DFT results

Within r2SCAN shifted to the HSE06 gap, orthorhombic Nb2Pd3Se8 (Pbam) is found to have a RI at 589 nm (along a) of 3.91, an index of refraction along b at a wavelength of 589 nm of 3.66 and a RI at 589 nm (along c) of 4.04. Within r2SCAN shifted to the HSE06 gap, monoclinic NdYCrN4 (P21/m) is found to have an index of refraction along b at a wavelength of 589 nm of 2.85, a refractive index at 589 nm for light polarized at 30° to a of 2.96 and a 589 nm refractive index for polarization 12° off the c-axis of 3.04. Within r2SCAN+rVV10 shifted to the HSE06 gap, monoclinic Ba2SbO2SBr (P21/m) is found to have a refractive index at 589 nm for light polarized at 31° to a of 2.01, an index of refraction along b at a wavelength of 589 nm of 2.08 and a 589 nm refractive index for polarization 34° off the c-axis of 2.22. triclinic C16H17N3O4 (P-1) was studied in r2SCAN+rVV10 shifted to the HSE06 gap, where its 589 nm refractive index for polarization 50° off the c-axis equals 1.55, its principal refractive index at 589 nm (axis close to the bc-plane normal) equals 1.95 and its n (λ = 589 nm, E at 35° to b) equals 2.80.